Calculated properties

| compound | case | functional | remark | Hf 4f7/2 XPS binding energy on the vacuum scale with single-line experimental calibration [eV] |
|---|---|---|---|---|
| clean a-HfO2 slab | surface Hf atom (bonded to 5 O; 0.8 Å below the surface's top heavy atom) | r2SCAN ΔSCF on r2SCAN+rVV10 geometries | its lab check passed, but had no case like this; one small patch, and a learned potential made the glass; its calibration, in a metal, may not carry over; less sure for a transition metal in a compound | 21.31 |